1. Ac2I4Te (C2/m): r²SCAN calculated VBM–CBM gap 1.74 eV
2. Cu2V3Cl8 (R-3m): r2SCAN+rVV10 net magnetization 0.00 μ_B/atom
3. Co5Ga9Ru6 (R-3m): GGA-PBE highest magnetic moment on any atom 1.94 μ_B, saturation magnetisation μ_0M_s 0.18 T, abs((N_↑ − N_↓)/(N_↑ + N_↓)) at E_F 41 %, ferromagnetic stabilization energy relative to the lowest competing magnetic order 2 meV per magnetic atom
4. LiClO4 (lithium perchlorate) (F-43m): HSE calculated smallest direct band-gap energy E_g,dir 7.80 eV
5. FeOBr (iron oxybromide) (Pca21): r2SCAN+rVV10 net magnetization 0.00 μ_B/atom
6. Nb5Rh2Pt (Pmm2): GGA-PBE formation energy from the elements -0.38 eV per atom
7. HfIrBe (P63/mmc): r²SCAN calculated density 14.16 g/cm3, decomposition energy (negative if stable) 194 meV per atom, cohesive energy 6.45 eV per atom, DOS at the Fermi level 0.44 per eV per atom
8. Ba3GeO5 (I4/mcm), spin polarisation off: r²SCAN formation energy from the elements -2.74 eV per atom
9. BiCl6Y (P-3): r2SCAN+rVV10 mean atomic volume 24.3 Å³ per atom
10. CrO2Pd delafossite: r²SCAN calculated density 7.08 g/cm3, decomposition energy (negative if stable) -24 meV per atom, cohesive energy 5.01 eV per atom, DOS at the Fermi level 0.13 per eV per atom
11. BFe3P2Ta3 (P-62m): r²SCAN net magnetization 0.00 μ_B/atom
12. CsI5Tl4 (I4/m): r2SCAN+rVV10 net magnetization 0.00 μ_B/atom